{"formula": "baddeleyite-type hafnium dioxide", "case": "C incorporated on the O sublattice neighboring S incorporated on the O sublattice, charge +1, at a 3-fold site of O, C1 symmetry, atom: the defect's S, with 1 C, 4 Hf and 5 O as neighbours", "xc": "DFT (r2SCAN)", "single-atom (Einstein) wavenumber (stiffest axis, with all other atoms held) [cm-1]": 499, "single-atom (Einstein) wavenumber (middle axis, with all other atoms held) [cm-1]": 302, "single-atom (Einstein) wavenumber (softest axis, with all other atoms held) [cm-1]": 259}